Relaxed structures from a DFT study of these cases:
- an As vacancy with added H near the interface of Al2O3 on Ga-terminated GaAs(001)
- an As vacancy near the interface of Al2O3 on Ga-terminated GaAs(001)

They can include metastable forms and reference structures, such as a clean host or a free molecule. Learned potentials proposed many of the starting structures, and made any amorphous part.

A periodic cell (Al56As47Ga56H3O95, charge +1, net moment 1 μB), relaxed in r2SCAN:
257
Lattice="11.3358 0 0 0 11.3358 0 -0.0466 0.1965 31.2178" pbc="T T T"
Ga 8.642 8.689 0.159
Ga 2.555 8.814 0.242
Ga 8.147 2.729 0.264
O 1.719 4.086 0.25
Ga 5.77 5.491 0.334
Ga 0.106 11.246 0.314
Ga 5.25 0.462 0.491
Ga 2.84 2.897 0.987
As 9.791 4.283 1.386
As 1.236 7.145 1.476
As 7.036 7.259 1.484
As 4.078 10.051 1.709
As 9.865 10.053 1.739
As 1.308 1.328 1.912
As 6.941 1.452 1.878
As 4.342 4.434 1.963
Ga 8.43 5.731 2.912
Ga 11.192 2.956 2.991
Ga 2.664 5.835 3.04
Ga 11.264 8.526 3.048
Ga 5.578 8.595 3.002
Ga 8.419 0.034 3.2
Ga 5.673 2.955 3.332
Ga 2.752 11.34 3.294
As 9.815 7.116 4.443
As 9.813 1.557 4.511
As 1.294 4.341 4.451
As 4.129 7.221 4.467
As 6.961 9.95 4.531
As 4.168 1.5 4.612
As 7.103 4.427 4.568
As 1.287 9.917 4.582
Ga 11.221 0.089 5.909
Ga 2.7 2.938 5.933
Ga 11.233 5.741 5.9
Ga 5.554 5.791 5.891
Ga 8.403 8.525 5.9
Ga 5.582 0.065 5.98
Ga 8.439 2.949 5.974
Ga 2.743 8.569 5.975
As 4.148 4.357 7.32
As 9.809 9.984 7.309
As 1.295 1.495 7.352
As 7 1.514 7.356
As 9.844 4.352 7.383
As 1.307 7.149 7.356
As 6.963 7.166 7.357
As 4.14 10.002 7.387
Ga 8.416 0.071 8.731
Ga 5.546 2.921 8.746
Ga 2.709 0.082 8.784
Ga 11.226 2.907 8.779
Ga 2.743 5.756 8.756
Ga 8.392 5.758 8.77
Ga 5.554 8.582 8.783
Ga 11.224 8.59 8.755
As 1.318 4.338 10.149
As 4.138 1.502 10.182
As 9.809 1.462 10.193
As 6.966 4.333 10.177
As 4.122 7.184 10.206
As 9.793 7.197 10.194
As 1.291 9.99 10.22
As 7 10.014 10.153
Ga 11.24 5.756 11.546
Ga 11.231 0.086 11.649
Ga 2.691 2.917 11.563
Ga 8.367 2.882 11.568
Ga 5.578 5.784 11.587
Ga 8.358 8.611 11.611
Ga 5.552 11.369 11.556
Ga 2.699 8.579 11.667
As 9.853 4.279 12.916
As 4.096 4.363 12.921
As 1.323 1.52 13.05
As 6.874 1.505 13.027
As 6.95 7.224 13.027
As 4.195 9.985 13.021
As 1.237 7.131 13.069
As 9.781 9.996 13.118
Ga 8.48 5.761 14.226
Ga 8.54 0.357 14.343
Ga 2.85 0.143 14.395
Ga 5.393 2.95 14.384
Ga 11.248 2.975 14.45
Ga 2.748 5.72 14.42
Ga 5.533 8.584 14.562
Ga 11.261 8.622 14.552
As 6.911 4.457 15.505
H 6.431 9.514 15.459
As 1.561 9.975 15.774
As 1.418 4.241 15.917
As 9.822 6.963 15.869
As 3.981 7.184 15.879
As 4.076 1.627 15.976
As 9.817 1.615 15.986
Ga 0.169 0.13 16.994
Ga 8.18 3.187 17.025
Ga 5.506 5.728 17.034
Ga 5.943 0.494 17.149
Ga 0.301 5.931 17.24
Ga 2.352 2.675 17.626
Ga 2.683 8.557 17.655
Ga 8.541 6.47 17.873
O 0.973 7.629 17.88
O 7.011 2.052 17.995
H 4.952 4.607 18.015
O 6.716 6.849 18.015
O 1.254 1.184 18.192
O 8.843 4.516 18.255
O 11.175 10.272 18.416
O 4.386 8.328 18.618
O 4.865 11.202 18.579
Al 11.137 8.56 18.837
O 0.038 5.109 18.89
O 2.797 3.862 19.007
O 9.605 7.561 19.05
O 2.381 9.947 19.166
Al 5.859 7.562 19.516
Al 1.13 11.226 19.534
Al 10.062 4.053 19.64
Al 7.351 2.335 19.7
Al 4.075 9.678 19.764
Al 5.13 0.735 20.033
O 9.094 2.411 20.025
Al 4.369 4.051 20.062
Al 1.413 4.768 20.123
O 6.404 3.788 20.171
O 4.941 6.017 20.228
O 6.842 0.735 20.332
O 0.306 3.194 20.335
O 1.917 6.62 20.296
O 7.36 6.912 20.449
O 6.091 9.29 20.401
O 4.343 2.211 20.631
O 0.04 8.644 20.622
Al 8.914 7.651 20.708
O 10.865 11.353 20.664
O 9.058 4.938 20.904
Al 7.231 5.21 20.884
O 1.851 0.858 20.979
Al 3.497 6.683 21.055
O 8.775 9.376 21.055
O 4.254 10.99 21.13
Al 9.717 1.239 21.19
O 3.875 8.424 21.153
Al 7.335 10.47 21.172
O 3.086 4.651 21.273
Al 0.621 7.106 21.428
Al 0.898 2.203 21.625
O 0.312 5.325 21.632
Al 10.427 9.884 21.555
Al 3.382 1.175 21.805
O 8.567 0.322 22.111
O 9.902 7.148 22.137
Al 5.039 9.26 22.255
Al 10.025 5.261 22.435
O 10.723 1.895 22.52
O 6.782 5.231 22.584
O 2.172 2.725 22.783
O 6.491 10.335 22.8
O 3.56 6.555 22.922
Al 2.993 4.465 23.034
O 1.07 7.685 23.046
O 6.057 7.87 23.039
O 6.682 2.123 23.246
O 9.027 3.86 23.324
O 10.792 9.76 23.274
O 4.009 0.833 23.428
Al 5.391 6.187 23.355
Al 7.239 3.8 23.547
O 4.642 4.373 23.621
O 3.745 9.397 23.599
Al 7.686 0.338 23.701
Al 10.676 7.597 23.848
Al 2.663 7.916 23.821
Al 9.85 2.439 23.965
O 10.679 5.802 24.055
Al 7.166 8.83 24.104
O 1.504 0.691 24.258
Al 5.352 1.6 24.266
Al 3.095 10.89 24.448
O 8.29 10.169 24.491
Al 0.395 10.672 24.471
Al 1.551 2.56 24.605
O 2.043 4.419 24.553
O 8.774 7.789 24.702
O 8.774 1.374 24.802
O 11.164 3.057 24.932
O 1.782 9.69 25.017
O 5.292 6.286 25.1
O 6.447 0.473 25.179
O 6.814 4.213 25.182
Al 5.007 4.444 25.423
Al 10.861 4.764 25.421
O 4.686 2.632 25.504
O 2.324 7.173 25.486
Al 9.49 9.383 25.507
O 11.032 8.197 25.556
O 6.135 8.951 25.626
O 10.615 10.782 25.821
O 4.003 11.394 25.922
Al 2.24 5.444 26.023
Al 1.342 8.469 26.24
O 9.383 5.12 26.334
Al 7.803 1.136 26.398
O 2.03 2.293 26.369
Al 5.852 7.334 26.363
Al 5.655 10.52 26.373
Al 8.945 7.091 26.512
Al 3.708 1.725 26.601
Al 7.603 4.557 26.743
O 3.748 4.845 26.651
O 0.625 5.201 26.743
O 7.33 6.498 26.844
O 7.925 2.765 27.023
O 8.869 8.912 27.091
O 4.603 7.227 27.593
Al 10.544 11.088 27.553
O 6.691 11.483 27.593
O 9.081 0.682 27.791
Al 0.861 2.298 27.77
O 6.032 4.509 27.802
O 2.084 9.015 27.763
O 4.82 9.832 27.843
O 0.704 0.553 28.022
O 10.665 3.154 27.983
O 9.948 6.916 27.988
Al 10.387 5.167 28.104
O 4.343 1.664 28.219
Al 4.49 5.529 28.268
Al 9.008 2.631 28.421
Al 3.738 8.529 28.401
O 11.004 9.694 28.506
O 8.602 4.503 28.729
Al 9.649 8.547 28.767
Al 4.804 11.297 28.783
Al 1.415 10.348 28.927
O 1.856 2.841 29.117
O 3.001 5.4 29.104
Al 7.678 11.446 29.213
Al 6.928 4.844 29.297
O 3.01 11.287 29.303
Al 3.126 1.718 29.537
O 0.076 5.335 29.588
O 5.658 6.017 29.737
O 8.413 9.833 29.705
Al 1.696 4.577 29.793
O 8.269 1.837 29.871
O 3.51 8.487 30.08
O 5.996 11.439 30.081
H 10.754 0.944 30.389
O 9.765 7.717 30.467
O 1.154 10.133 30.709
O 6.888 4.213 30.931
O 3.928 1.969 31.06
Ga 10.837 6.252 31.145

A periodic cell (Al56As47Ga56H3O95, charge +1, net moment 1 μB), relaxed in r2SCAN:
257
Lattice="11.3358 0 0 0 11.3358 0 -0.0466 0.1965 31.2178" pbc="T T T"
Ga 8.649 8.693 0.162
Ga 2.559 8.814 0.242
Ga 8.152 2.732 0.261
O 1.723 4.085 0.256
Ga 5.777 5.493 0.334
Ga 0.114 11.248 0.314
Ga 5.257 0.463 0.493
Ga 2.849 2.898 0.99
As 9.801 4.281 1.383
As 1.245 7.142 1.474
As 7.049 7.258 1.483
As 4.089 10.048 1.706
As 9.88 10.051 1.739
As 1.322 1.324 1.912
As 6.954 1.45 1.875
As 4.355 4.433 1.963
Ga 8.444 5.731 2.91
Ga 11.206 2.955 2.987
Ga 2.678 5.835 3.036
Ga 11.281 8.524 3.047
Ga 5.594 8.595 2.998
Ga 8.437 0.035 3.195
Ga 5.689 2.955 3.33
Ga 2.77 11.338 3.293
As 1.314 4.337 4.445
As 9.835 7.113 4.439
As 9.833 1.553 4.507
As 4.149 7.216 4.461
As 6.985 9.947 4.523
As 4.189 1.497 4.609
As 7.122 4.424 4.564
As 1.308 9.913 4.579
Ga 11.247 0.087 5.903
Ga 2.721 2.934 5.927
Ga 11.255 5.736 5.892
Ga 5.577 5.79 5.885
Ga 8.428 8.524 5.895
Ga 5.612 0.062 5.971
Ga 8.462 2.947 5.968
Ga 2.77 8.565 5.969
As 1.324 1.489 7.346
As 4.174 4.352 7.312
As 1.336 7.14 7.346
As 6.992 7.162 7.349
As 9.838 9.98 7.304
As 7.028 1.51 7.35
As 9.872 4.345 7.375
As 4.178 9.994 7.373
Ga 8.455 0.075 8.727
Ga 5.573 2.917 8.737
Ga 2.766 5.744 8.749
Ga 11.258 8.582 8.744
Ga 2.754 0.075 8.764
Ga 11.252 2.899 8.773
Ga 8.42 5.751 8.757
Ga 5.593 8.582 8.775
As 1.349 4.324 10.145
As 7.039 10.013 10.145
As 4.17 1.493 10.172
As 9.846 1.462 10.192
As 7.012 4.314 10.163
As 4.157 7.178 10.193
As 9.83 7.182 10.176
As 1.332 9.993 10.194
Ga 5.645 0.088 11.546
Ga 11.271 5.744 11.538
Ga 11.281 0.079 11.636
Ga 2.721 2.9 11.56
Ga 8.39 2.858 11.586
Ga 5.601 5.746 11.552
Ga 2.713 8.564 11.636
Ga 8.46 8.657 11.588
As 4.141 4.332 12.918
As 9.887 4.27 12.908
As 7.051 7.195 12.968
As 4.208 10.049 12.984
As 1.358 1.511 13.054
As 6.978 1.473 13.05
As 1.279 7.111 13.062
As 9.861 10.025 13.08
Ga 5.266 8.263 14.213
Ga 8.524 5.719 14.256
Ga 5.448 2.895 14.357
Ga 2.753 5.656 14.406
Ga 2.863 0.156 14.452
Ga 11.232 2.929 14.459
Ga 11.287 8.621 14.508
Ga 8.376 11.384 14.498
H 7.483 10.436 15.373
As 6.935 4.427 15.502
As 1.555 9.976 15.792
As 9.785 1.554 15.914
As 1.4 4.234 15.921
As 9.822 6.989 15.87
As 3.967 7.156 15.901
As 4.106 1.635 15.997
Ga 0.135 0.152 16.995
Ga 8.212 3.136 17.012
Ga 5.538 5.703 17.014
Ga 5.896 0.428 17.235
Ga 0.292 5.942 17.236
Ga 2.353 2.674 17.626
Ga 2.631 8.63 17.7
Ga 8.531 6.461 17.866
O 0.958 7.643 17.89
O 7.004 2.043 17.987
H 4.922 4.618 17.979
O 6.702 6.855 18.007
O 1.245 1.188 18.194
O 8.834 4.509 18.244
O 11.157 10.279 18.415
O 4.345 8.353 18.609
O 4.752 11.231 18.665
Al 11.106 8.569 18.839
O 0.027 5.116 18.884
O 2.793 3.858 19.019
O 9.582 7.559 19.05
O 2.345 9.951 19.207
Al 5.829 7.572 19.507
Al 1.101 11.242 19.541
Al 10.042 4.061 19.634
Al 7.328 2.34 19.686
Al 4.059 9.706 19.779
O 9.068 2.421 20.029
Al 5.091 0.752 20.11
Al 4.343 4.048 20.091
Al 1.393 4.777 20.124
O 6.37 3.791 20.163
O 4.913 6.022 20.22
O 6.812 0.747 20.339
O 0.285 3.204 20.333
O 1.898 6.629 20.299
O 7.327 6.921 20.447
O 6.063 9.308 20.382
O 0.009 8.647 20.624
O 4.313 2.226 20.701
Al 8.887 7.651 20.706
O 10.838 11.358 20.663
O 9.031 4.951 20.895
Al 7.201 5.217 20.875
O 1.824 0.866 20.99
Al 3.477 6.691 21.06
O 8.749 9.378 21.052
Al 9.692 1.247 21.189
O 3.862 8.429 21.157
Al 7.312 10.472 21.167
O 4.227 10.989 21.2
O 3.058 4.662 21.286
Al 0.6 7.114 21.428
Al 0.872 2.215 21.624
O 0.284 5.335 21.626
Al 10.399 9.89 21.556
Al 3.333 1.192 21.857
O 8.548 0.321 22.109
O 9.872 7.153 22.142
Al 5.004 9.282 22.268
Al 9.999 5.269 22.431
O 10.7 1.903 22.519
O 6.756 5.234 22.578
O 2.154 2.721 22.789
O 6.474 10.339 22.801
O 3.542 6.559 22.928
Al 2.977 4.472 23.044
O 1.05 7.689 23.048
O 6.033 7.88 23.04
O 6.664 2.127 23.248
O 9.006 3.866 23.317
O 10.771 9.763 23.275
Al 5.374 6.197 23.359
O 3.983 0.845 23.469
Al 7.22 3.806 23.542
O 4.624 4.376 23.631
O 3.721 9.4 23.618
Al 7.669 0.34 23.7
Al 10.652 7.599 23.85
Al 2.642 7.918 23.827
Al 9.831 2.447 23.964
O 10.662 5.804 24.051
Al 7.148 8.835 24.102
O 1.482 0.692 24.266
Al 5.342 1.609 24.279
O 8.274 10.172 24.492
Al 0.374 10.672 24.472
Al 3.075 10.892 24.474
Al 1.533 2.559 24.612
O 2.022 4.421 24.558
O 8.758 7.792 24.703
O 8.758 1.377 24.799
O 11.147 3.059 24.932
O 1.758 9.694 25.031
O 5.284 6.29 25.104
O 6.433 0.474 25.182
O 6.807 4.219 25.18
Al 5.001 4.449 25.432
Al 10.853 4.769 25.419
O 4.686 2.638 25.523
O 2.306 7.175 25.491
Al 9.47 9.385 25.51
O 11.012 8.194 25.56
O 6.124 8.954 25.629
O 10.595 10.783 25.823
O 3.988 11.393 25.945
Al 2.227 5.446 26.028
Al 1.323 8.468 26.249
O 9.375 5.124 26.333
Al 7.793 1.138 26.398
O 2.022 2.296 26.373
Al 5.847 7.337 26.367
Al 5.647 10.522 26.379
Al 8.94 7.091 26.513
Al 3.701 1.73 26.612
Al 7.598 4.56 26.74
O 3.736 4.85 26.653
O 0.613 5.204 26.745
O 7.324 6.499 26.847
O 7.92 2.767 27.02
O 8.857 8.911 27.096
O 4.597 7.227 27.595
Al 10.537 11.089 27.554
O 6.685 11.485 27.595
O 9.074 0.684 27.792
Al 0.855 2.297 27.777
O 6.025 4.511 27.799
O 2.08 9.013 27.768
O 4.82 9.83 27.852
O 0.698 0.551 28.022
O 10.661 3.154 27.984
O 9.944 6.916 27.99
Al 10.385 5.168 28.104
O 4.34 1.668 28.228
Al 4.484 5.531 28.271
Al 9.003 2.633 28.419
Al 3.735 8.529 28.404
O 11 9.692 28.501
O 8.597 4.504 28.726
Al 9.645 8.547 28.768
Al 4.802 11.299 28.787
Al 1.411 10.347 28.926
O 1.851 2.838 29.123
O 2.997 5.397 29.108
Al 7.677 11.447 29.213
Al 6.924 4.844 29.294
O 3.006 11.287 29.305
Al 3.124 1.716 29.545
O 0.074 5.333 29.589
O 5.656 6.016 29.737
O 8.415 9.836 29.708
Al 1.694 4.575 29.799
O 8.269 1.839 29.87
O 3.514 8.482 30.083
O 5.997 11.44 30.082
H 10.762 0.949 30.393
O 9.768 7.719 30.468
O 1.154 10.129 30.707
O 6.892 4.215 30.929
O 3.933 1.968 31.064
Ga 10.839 6.254 31.145

A periodic cell (Al56As47Ga56H3O95), relaxed in r2SCAN:
257
Lattice="11.3358 0 0 0 11.3358 0 -0.0466 0.1965 31.2178" pbc="T T T"
Ga 8.645 8.716 0.167
Ga 2.554 8.843 0.235
Ga 8.152 2.749 0.271
O 1.722 4.104 0.254
Ga 0.111 11.278 0.323
Ga 5.778 5.523 0.359
Ga 5.252 0.484 0.474
Ga 2.853 2.917 0.976
As 9.803 4.304 1.395
As 1.248 7.169 1.478
As 7.052 7.287 1.505
As 4.089 10.074 1.702
As 9.877 10.076 1.745
As 1.328 1.351 1.918
As 6.945 1.464 1.875
As 4.349 4.449 1.972
Ga 8.449 5.753 2.93
Ga 11.211 2.982 3.002
Ga 2.677 5.857 3.048
Ga 5.592 8.628 3.015
Ga 11.282 8.55 3.057
Ga 8.433 0.059 3.207
Ga 2.773 0.027 3.3
Ga 5.689 2.973 3.338
As 9.832 1.58 4.515
As 1.313 4.366 4.463
As 9.839 7.14 4.455
As 4.148 7.242 4.47
As 6.98 9.981 4.545
As 4.189 1.52 4.622
As 7.121 4.445 4.574
As 1.311 9.938 4.587
Ga 11.246 0.113 5.916
Ga 2.727 2.963 5.947
Ga 5.58 5.818 5.901
Ga 11.257 5.767 5.922
Ga 8.427 8.553 5.914
Ga 5.609 0.099 6.006
Ga 8.464 2.974 5.989
Ga 2.769 8.589 5.986
As 4.179 4.386 7.329
As 9.834 10.014 7.318
As 1.328 1.512 7.355
As 7.024 1.557 7.383
As 9.868 4.375 7.398
As 1.336 7.176 7.374
As 6.995 7.187 7.364
As 4.18 10.008 7.394
Ga 2.748 0.089 8.782
Ga 8.445 0.103 8.751
Ga 11.259 2.923 8.788
Ga 5.584 2.982 8.789
Ga 2.781 5.783 8.776
Ga 8.417 5.782 8.795
Ga 5.603 8.604 8.811
Ga 11.247 8.619 8.776
As 1.36 4.353 10.148
As 4.19 1.498 10.165
As 9.835 1.5 10.2
As 6.997 4.404 10.242
As 4.174 7.201 10.235
As 9.817 7.221 10.21
As 1.322 10.022 10.222
As 7.059 10.024 10.176
Ga 2.743 2.905 11.533
Ga 11.27 5.769 11.543
Ga 5.646 0.09 11.572
Ga 8.399 2.914 11.603
Ga 11.243 0.102 11.656
Ga 5.626 5.873 11.711
Ga 2.732 8.597 11.659
Ga 8.437 8.657 11.681
As 4.181 4.277 12.915
As 9.869 4.344 12.93
As 7.03 1.468 13.043
As 1.299 1.591 13.012
As 4.191 10.076 12.986
As 1.288 7.13 13.054
As 9.864 10.043 13.145
As 6.987 7.396 13.192
Ga 2.813 0.241 14.341
Ga 2.69 5.548 14.311
Ga 8.541 5.84 14.288
Ga 5.524 2.856 14.378
Ga 11.223 2.992 14.473
Ga 8.443 0.134 14.578
Ga -0.023 8.619 14.556
Ga 5.41 8.807 14.733
As 7.057 4.371 15.489
H 7.489 10.661 15.54
As 4.171 6.881 15.638
As 1.694 9.938 15.761
As 1.383 4.273 15.941
As 9.833 7.059 15.944
As 4.15 1.554 15.97
As 9.904 1.57 15.955
Ga 5.13 10.679 16.598
Ga 0.275 0.128 16.986
Ga 5.651 5.563 17.027
Ga 8.257 3.092 17.074
Ga 2.93 8.071 17.23
Ga 0.253 5.982 17.323
Ga 2.413 2.705 17.584
O 1.203 7.603 17.872
O 7.047 2.124 18.009
H 4.977 4.515 17.999
Ga 8.563 6.42 17.964
O 6.702 6.792 18.025
O 1.349 1.228 18.192
O 8.885 4.485 18.27
O 11.225 10.377 18.446
O 4.653 10.839 18.42
O 4.26 8.204 18.566
O 0.073 5.036 18.906
O 2.814 3.877 18.987
Al 0.658 8.872 18.995
O 9.625 7.326 19.123
O 2.108 9.912 19.438
Al 5.853 7.481 19.536
Al 1.06 11.42 19.602
Al 5.152 0.569 19.689
Al 7.325 2.291 19.689
Al 10.054 4.021 19.663
Al 3.856 9.551 19.692
Al 4.396 4.007 20.022
O 9.067 2.391 20.072
Al 1.416 4.705 20.134
O 6.819 0.604 20.186
O 6.383 3.752 20.243
O 4.893 5.973 20.196
O 1.857 6.578 20.325
O 4.383 2.07 20.362
O 0.294 3.137 20.372
O 6.103 9.175 20.388
O 7.332 6.847 20.499
Al 8.914 7.606 20.67
O 0.064 8.617 20.656
O 10.865 11.374 20.728
Al 7.253 5.152 20.932
O 4.277 10.901 20.942
O 1.867 0.936 21.037
O 9.058 4.868 20.962
Al 3.454 6.61 21.04
O 3.84 8.351 21.097
O 8.774 9.339 21.056
Al 7.32 10.417 21.122
Al 9.691 1.244 21.238
O 3.088 4.584 21.271
Al 0.539 7.044 21.454
Al 10.424 9.847 21.53
Al 3.52 1.047 21.595
Al 0.886 2.236 21.733
O 0.314 5.253 21.695
O 8.495 0.325 22.088
O 9.918 7.116 22.131
Al 5.033 9.206 22.154
Al 10.015 5.227 22.472
O 10.685 1.885 22.586
O 6.759 5.212 22.622
O 6.457 10.295 22.76
O 2.036 2.862 22.9
O 3.5 6.536 22.91
O 6.006 7.843 23.025
Al 2.909 4.508 23.059
O 1.028 7.658 23.062
O 6.644 2.127 23.233
O 3.989 0.839 23.29
Al 5.348 6.166 23.347
O 10.753 9.764 23.271
O 8.997 3.86 23.392
O 3.701 9.407 23.501
Al 7.214 3.789 23.577
O 4.579 4.384 23.617
Al 7.639 0.345 23.678
Al 2.624 7.928 23.8
Al 10.645 7.596 23.853
Al 9.824 2.446 24.022
O 10.644 5.806 24.088
Al 7.113 8.846 24.058
Al 5.287 1.602 24.216
O 1.484 0.713 24.257
Al 3.056 10.908 24.35
Al 0.367 10.694 24.445
O 8.239 10.18 24.48
Al 1.513 2.615 24.644
O 2.003 4.496 24.634
O 8.754 7.803 24.689
O 8.723 1.373 24.812
O 11.125 3.07 25.003
O 1.759 9.695 24.963
O 6.392 0.486 25.15
O 5.244 6.284 25.093
O 6.75 4.193 25.207
Al 4.941 4.444 25.405
O 4.601 2.629 25.452
Al 10.856 4.789 25.459
O 2.323 7.211 25.503
Al 9.456 9.399 25.482
O 11.004 8.208 25.562
O 6.091 8.957 25.594
O 10.593 10.795 25.808
O 3.963 11.402 25.834
Al 2.226 5.496 26.084
Al 1.319 8.504 26.216
Al 5.818 7.342 26.337
Al 5.613 10.533 26.324
Al 7.759 1.154 26.392
O 1.994 2.302 26.39
O 9.358 5.133 26.358
Al 8.92 7.109 26.506
Al 3.661 1.707 26.567
Al 7.564 4.572 26.746
O 3.739 4.858 26.686
O 0.598 5.247 26.799
O 7.299 6.511 26.819
O 7.906 2.78 27.033
O 8.846 8.935 27.08
Al 10.515 11.096 27.541
O 4.594 7.246 27.598
O 6.653 11.492 27.571
O 2.056 9.049 27.746
O 9.045 0.684 27.794
Al 0.835 2.312 27.789
O 6.031 4.526 27.846
O 4.775 9.861 27.797
O 0.669 0.568 28.029
O 10.646 3.169 28.008
O 9.899 6.936 28.003
Al 10.366 5.194 28.124
O 4.323 1.669 28.176
Al 4.494 5.551 28.289
Al 8.987 2.655 28.431
Al 3.71 8.555 28.376
O 10.979 9.712 28.508
O 8.6 4.518 28.763
Al 9.623 8.569 28.765
Al 4.798 11.315 28.754
Al 1.393 10.372 28.923
O 1.847 2.863 29.121
O 2.997 5.431 29.121
Al 7.668 11.46 29.193
Al 6.932 4.872 29.326
O 2.996 11.311 29.29
Al 3.126 1.74 29.515
O 0.068 5.365 29.602
O 8.394 9.847 29.704
Al 1.688 4.602 29.798
O 5.663 6.051 29.762
O 8.255 1.851 29.875
O 3.493 8.524 30.057
O 5.984 11.455 30.058
H 10.755 0.985 30.409
O 9.763 7.744 30.476
O 1.147 10.16 30.707
O 3.938 1.996 31.035
O 6.891 4.241 30.959
Ga 10.835 6.283 31.157
